[r2SCAN] GdHgCd2 (space group Cmcm): maximum on-site magnetic moment = 7.19 μB, μ_0M_s = 0.00 T, magnitude of the spin polarisation of the Fermi-level density of states = 0.00 %, min(E_non-FM) − E_FM = -17 meV per magnetic atom
[r2SCAN] Y3MnCo8 (space group R3m): maximum on-site magnetic moment = 3.96 μB, μ_0M_s = 0.94 T, magnitude of the spin polarisation of the Fermi-level density of states = 56 %, min(E_non-FM) − E_FM = 20 meV per magnetic atom
[r2SCAN] CrFe4 (space group Fmmm): maximum on-site magnetic moment = 2.75 μB, μ_0M_s = 1.89 T, magnitude of the spin polarisation of the Fermi-level density of states = 8 %, min(E_non-FM) − E_FM = 4 meV per magnetic atom
[r2SCAN] GdDyC4 (space group Cmmm) (remark: 4f moments left out): maximum on-site magnetic moment = 6.92 μB, μ_0M_s = 0.00 T, magnitude of the spin polarisation of the Fermi-level density of states = 0.00 %, min(E_non-FM) − E_FM = -16 meV per magnetic atom
[r2SCAN] LiFe2P2 (space group I4/mmm): maximum on-site magnetic moment = 0.88 μB, μ_0M_s = 0.32 T, magnitude of the spin polarisation of the Fermi-level density of states = 7 %, min(E_non-FM) − E_FM = 4 meV per magnetic atom
[r2SCAN+rVV10] GdSbI6 (space group C2) (remark: the magnetic order is undecided): maximum on-site magnetic moment = 7.01 μB, μ_0M_s = 0.24 T, min(E_non-FM) − E_FM = 0.0 meV per magnetic atom
[r2SCAN] Mn3WSe6 (space group R3): maximum on-site magnetic moment = 4.19 μB, μ_0M_s = 0.27 T, magnitude of the spin polarisation of the Fermi-level density of states = 99 %, min(E_non-FM) − E_FM = -23 meV per magnetic atom
[r2SCAN] BaLaCo4As4 (space group P4/mmm) (remark: the magnetic order is undecided): maximum on-site magnetic moment = 0.99 μB, μ_0M_s = 0.00 T, magnitude of the spin polarisation of the Fermi-level density of states = 0.00 %, min(E_non-FM) − E_FM = -1 meV per magnetic atom